Computed values

| formula | space group | case | theory | remark | result |
|---|---|---|---|---|---|
| gas-phase reaction Ru(cyclo[CHCHCHCHN])(EtCp) + Si(OH)(NH2)3 → Ru(OSi(NH2)3)(EtCp) + cyclo[CHCHCHCHNH] | - | second reactant: a molecular model of a silanol on nitride; surface modeled: silicon nitride | ωB97M-V//ωB97X-D3(BJ) | not checked against measurements; the new group bends back onto the metal, which a surface may not allow | ΔrH(298 K) 102.1 kJ mol⁻¹; Gibbs free energy of the products relative to the reactants at 100 °C and 1 bar 104.2 kJ mol⁻¹; Gibbs free energy of the products relative to the reactants at 200 °C and 1 bar 105.6 kJ mol⁻¹; Gibbs free energy of the products relative to the reactants at 300 °C and 1 bar 107.1 kJ mol⁻¹; Gibbs free energy of the products relative to the reactants at 400 °C and 1 bar 108.9 kJ mol⁻¹ |
| gaseous WO(OH) | - | name: hydroxooxotungsten | ωB97M-V//ωB97X-D3(BJ) | a ground state's spin is unsure | energy of the optimised anion relative to the vertically formed anion -0.06 eV |
| gas-phase reaction TeMe2 → TeMe + Me | - | - | a collision-limit estimate on CCSD(T)//PBE0-D3(BJ) | not checked against measurements; spin-orbit coupling is treated only roughly | log10(k∞,max/s⁻¹) at 200 °C -6.6; log10(k∞,max/s⁻¹) at 300 °C -2.4; log10(k∞,max/s⁻¹) at 400 °C 0.6 |
| amorphous Si3N4 with 4.3 NH2 and 4.3 NH per nm² | - | C atom (bonded to 3 H and N; C-N 1.46 Å) of intact adsorbed Hf(NMe2)4, coverage 0.86 per nm² | HSE06 ΔSCF on r2SCAN+rVV10 geometries | not checked against measurements; one small patch, and a learned potential made the glass; the surface is metastable, as it has a lower form; a bond of the surface opens | C 1s CLS vs. the C site with one N and 3 H as bonded neighbours in gas-phase TDMAHf -1.73 eV |
| Re on W's site beside O on Se's site in free-standing monolayer 2H-WSe2 | - | - | HSE06 | not checked against measurements | complex binding energy (neutral pair from neutral constituents, positive if bound) -0.13 eV |
| Nb(cyclo[CCHCHCHCH])* → Nb* + cyclo[CCHCHCHCH]* on Si-terminated NbSi2(10-12) | - | - | RPBE//rev-vdW-DF2 | this method puts whole depositions too far uphill; the surface itself rearranges | ΔEr (each adsorbed species calculated separately) 1.72 eV |
| hydroxylated α-cristobalite SiO2(101) with 4.9 single silanols per nm² | - | reaction O-SiMe3* + SiH2(NEt2)2 → O-SiH2(NEt2)* + SiMe3(NEt2) (inhibitor's displacement; following O-H* + SiMe3(NMe2) → O-SiMe3* + HNMe2; the grafted Si is bonded to one O of the surface), surface supercell of 1.63 nm² | HSE06-D3(BJ)//r2SCAN+rVV10 | not checked against measurements | adsorption energy before reaction, E(adsorbed) − E(separated) -1.07 eV; reaction energy ΔE, separated reactants → separated products 0.01 eV; pre-desorption reaction energy, from separated reactants to adsorbed products -0.63 eV; desorption energy of the gaseous product 0.64 eV |
| *MoCl5 → *MoCl4 + *Cl on Mo(110) predosed with silicon to 10.7 atoms nm⁻² | - | A = 1.12 nm² | optB88-vdW//rev-vdW-DF2 | the same calculation in rev-vdW-DF2 missed its lab check on clean surfaces' barriers; no saddle, as the path falls straight to the products | highest energy on the proposed pathway, relative to the vapor-phase reactant -2.53 eV |
| gas-phase dissociation iPr-fmd⁺ (rearranged) → (CH3)2CHNCNCH(CH3)2 + H⁺ | - | parent molecule: the neutral radical of the N,N'-diisopropylformamidinato ligand | ωB97M-V//ωB97X-D3(BJ) | not checked against measurements | dissociation energy at 0 K 9.29 eV |
| alpha-Al2O3 | R-3c | Ge on Al's site next to interstitial H, charge -1, spin 1/2, about C3 symmetry, nucleus: Ge with 1 H at 1.48 Å and 3 O at 1.95 Å, part of the defect and with the most spin | PBEsol on HSE06 geometries | - | ⁷³Ge quadrupolar coupling constant 110 MHz; ∫(ρ↑ − ρ↓) dV over the atom's Voronoi cell 0.428 electrons |
| O_i in a-Ga-Zn-O (Ga:Zn = 1:5) | - | at a site where it relaxes in charge state 0 to a peroxide ion, with O–Zn bonds of 2.03, 2.04 and 2.06 Å on one O and 1.93 and 2.10 Å on the other | HSE06 | a learned potential made the glass; not checked against measurements, and a related check on crystals missed; one site in one model | ε(0/2-) − Ev 1.65 eV |
| reactant complex of the gas-phase protolysis Cu(acac)2 + HCOOH → Cu(HCOO)(acac) + Hacac | - | doublet; Hacac: acetylacetone (enol), acac: acetylacetonate | ωB97M-V//ωB97X-D3(BJ) | not checked against measurements | ΔH(298 K) relative to separated reactants -53.7 kJ mol⁻¹ |
| reaction CHNC(CH3)NC* + O* → CNC(CH3)NC* + OH* on the Co(0001) surface | - | - | r2SCAN+rVV10//rev-vdW-DF2 | the same calculation in rev-vdW-DF2 missed its lab check; its magnetic state may differ from rev-vdW-DF2's | activation energy Ea (reference: reactants adsorbed separately) 1.28 eV |
| a-In–Ga–Zn–O with cation ratio In:Ga:Zn = 2:1:1 | - | In atom (bonded to 5 O; 3.81 Å from the defect) at interstitial H (charge -1; as H on metal; nearest metals In at 1.9 Å, In at 2.0 Å, Ga at 3.2 Å, Ga at 3.3 Å and In at 3.3 Å) | HSE06 on r2SCAN geometries | such values missed their lab check, which had only other elements; a learned potential made the glass; usually not the lowest form at this charge | ¹¹⁵In quadrupole coupling C_Q (eQV_zz/h) 215 MHz |
| gaseous SnMe2(OMe)2 | - | name: dimethoxodimethyltin | ωB97M-V//ωB97X-D3(BJ) | - | Sn 5p character of the added electron's orbital in the geometry-optimised anion 40 %; O 2p character of the added electron's orbital in the geometry-optimised anion 22 %; Sn 5s character of the added electron's orbital in the geometry-optimised anion 21 %; C 2p character of the added electron's orbital in the geometry-optimised anion 6 %; H 1s character of the added electron's orbital in the geometry-optimised anion 4 %; share of the attached electron's orbital in the relaxed anion not accounted for by the isolated atoms' occupied shells 4 % |
| gas-phase oxidative addition Rh(MeCp) + HCl → RhH(MeCp)Cl | - | - | ωB97X-D3(BJ) | - | Cl–H distance in the product (broken bond) 2.67 Å; Mayer bond order between the formerly bonded Cl and H atoms in the product 0.03; Rh–Cl internuclear separation for the product's new bond 2.26 Å; Mayer bond order of the product's new rhodium–chlorine bond 0.87; Rh–H internuclear separation for the product's new bond 1.55 Å; Mayer bond order of the product's new rhodium–hydrogen bond 0.91 |